Computed values

When F atom loss on electron ionization of gaseous MoHF5 leaving a rearranged MoHF4⁺ cation and 2 free electrons is calculated with CCSD(T)//ωB97X-D3(BJ) (remark: not checked against measurements; some of this molecule's thresholds have a large triples correction; lacks the spin-orbit correction), the thermochemical onset at 0 K is 12.73 eV.
We ran CCSD(T)//ωB97X-D3(BJ) on the gas-phase dissociative electron attachment e⁻ + SiCl(NMe2) → SiCl⁻ + NMe2 (remark: not checked against measurements) and found that its thermochemical onset at 0 K is 2.87 eV.